Mg<sub>2</sub>Sc<sub>6</sub>O (1 1 1) [Fm-3m] (15.6 Å film) was studied in MACE-MPA-0 (machine-learned potential), where its E<sub>surf</sub> equals 1.2 J/m2.
La<sub>2</sub>MnNiO<sub>6</sub> (0 1 0) [P2<sub>1</sub>/c] (5.4 Å film) was studied in HSE, where its electron affinity χ equals 4.1 eV.